{"compound": "BPSG with an atomic ratio B:P:Si = 3:2:14 (modeled as Si28B6P4O75)", "system": "reaction Si-O + CH3OH → Si-OCH3 + H-O of one molecule with one Si-O bond, at one 1.63 Å bond picked for a low transition state, with the attacked Si bonded to 4 O, and the leaving O to 1 P and 1 Si at an angle of 151° to the bond, with the molecule beside it, before it reacts", "method": "r2SCAN+rVV10", "remark": "the glass is a bond-switching model", "Si···O separation of the attacked centre and the leaving atom [angstrom]": 1.64, "d(Si–O) between the attacked atom and the O from the molecule [angstrom]": 4.10, "O–H distance (O from the molecule, H the transferred atom) [angstrom]": 0.98, "separation between the departing oxygen and the hydrogen being transferred [angstrom]": 4.45}